r2SCAN meta-GGA gives the 121Sb Mössbauer spectrum of CaSbO3 [R3] a mean IS (vs. InSb) of -0.96 mm/s. r2SCAN meta-GGA predicts that SrCaCu2Ge2 [P-3m1] has an electronic density of states at the Fermi level N(E_F) of 0.62 per eV per atom. r2SCAN meta-GGA predicts that 121Sb Mössbauer spectroscopy of Ni2CuSb [Fm-3m] has a δ(Sb) relative to InSb of 3.28 mm/s and an eQV_zz(Sb) of 0.00 mm/s. r2SCAN+rVV10 gives Rb2TeS4 [C2/m] a ΔE(VB1–VB2) of 0.35 eV. r2SCAN meta-GGA gives Sc3Ga [Immm] an avg. Bader charge (Ga) of -2.22 e. r2SCAN meta-GGA gives SrAl3 [P63/mmc] a CIELAB lightness L* of 84, a CIE 1976 a* coordinate of 0.00, a CIE 1976 b* coordinate of 0.00 and a chroma in the CIE L*a*b* colour space of 0.00. r2SCAN meta-GGA gives La2CuZn3Ga4 [P-4m2] a 11 component of the elastic stiffness tensor in Voigt notation of 146 GPa, a 12 component of the elastic stiffness tensor in Voigt notation of 36.7 GPa, a 13 component of the elastic stiffness tensor in Voigt notation of 62.8 GPa, a 33 component of the elastic stiffness tensor in Voigt notation of 127 GPa, a 44 component of the elastic stiffness tensor in Voigt notation of 55.8 GPa and a 66 component of the elastic stiffness tensor in Voigt notation of 44.7 GPa. r2SCAN meta-GGA predicts that Sr2Ag3Ge [Pmm2] has a mean imaginary part of the interband dielectric function from 800 to 2500 nm of 21. r2SCAN+rVV10 predicts that Sr2AlSnTe5 [Cmc21] has a mean Sr Bader volume of 20.7 Å3, a mean Al Bader volume of 8.5 Å3, a mean Sn Bader volume of 23.8 Å3 and a mean Te Bader volume of 44.5 Å3. r2SCAN+U predicts that Ba3Fe2RuO9 [P-3m1] has a d ln M/d ln V of 0.09 and a modulus of hydrostatic compression of 142 GPa. r2SCAN meta-GGA predicts that ErIr3B2 [P6/mmm] has a maximum ρλ over the transport axes of 25.2 ×10⁻¹⁶ Ω m². r2SCAN meta-GGA gives YMg2ZnSn2 [Pmc21] a ħω_p (intraband, unscreened) of 3.21 eV, a lowest of the three principal unscreened plasma energies of 2.62 eV, a lowest-energy plasmon of 13.20 eV, a total solar absorptance of an opaque surface of 42 %, a visible transmittance T_vis at a film thickness of 10 nm of 15 % and a hyperbolic bandwidth of 0.00 eV. r2SCAN+U gives NaFeF3 [Cmcm] a K/μ of 2.51, a longitudinal sound velocity v_L of 5.20 km/s, a transverse sound velocity of 2.65 km/s, an average elastic wave velocity v_m of 2.97 km/s, a Debye temperature of 390 K and a lower limit of lattice thermal conductivity of 1.1 W m-1 K-1. r2SCAN meta-GGA gives Mg4IrPtSn2 [P-6m2] a 11 component of the elastic stiffness tensor in Voigt notation of 201 GPa, a 12 component of the elastic stiffness tensor in Voigt notation of 121 GPa, a 13 component of the elastic stiffness tensor in Voigt notation of 27.7 GPa, a 33 component of the elastic stiffness tensor in Voigt notation of 165 GPa and a 44 component of the elastic stiffness tensor in Voigt notation of 44.3 GPa. r2SCAN+rVV10 gives Ba4BiSbO [Cmcm] an avg. Bader charge (Ba) of 1.31 e, an avg. Bader charge (Bi) of -1.86 e, an avg. Bader charge (Sb) of -1.91 e and an avg. Bader charge (O) of -1.48 e. r2SCAN meta-GGA gives VFe3Ga [Cmcm] a spontaneous magnetization of 1.12 T and a spin polarization at the Fermi level of -21 %.